Task: estimate the vdW-DF-cx+U result for GdPdSb (#216) (remark: doubtful: the gap is so narrow that the bands may be crossed or inverted).
Answer: computed energy band gap 0.02 eV

Task: estimate the vdW-DF result for VMo4 (#166).
Answer: near-Fermi-level density of states (DOS, window half-width ≈ 0.2 eV) 0.547 states/eV per atom